compound & space group & theory & result \\
\hline
Mn2Co3NiSi2 & R3m & r²SCAN & density 7.48 g/cm³; energy relative to competing phases -1 meV per atom; cohesive energy 4.82 eV per atom; density of states at the Fermi energy 0.19 per eV per atom \\
Y$_3$AlO$_6$ & R$\bar{3}$, No. 148 & r2SCANh & E$_{form}$ -3.72 eV per atom \\